{"formula": "CuAu-ordered InGaSb2", "sg": "P-4m2", "xc": "r²SCAN", "remark": "doubtful: it includes the strain energy of another functional's geometry", "E_mix (ref. InSb and GaSb, both F-43m) [meV atom⁻¹]": 18.45}